First-principles data

We ran r2SCAN on B replacing Si at the (113) twin boundary in C54-phase TiSi$_{2}$ (substituting on the most open Si site, one solute atom per 0.72 nm², with a the shortest axis and c the longest) (remark: not checked against measurements; the solute relaxes over 1 Å off that site) and found that its segregation energy relative to a substitutional site in bulk TiSi$_{2}$ (negative = favorable segregation) is -0.83 eV.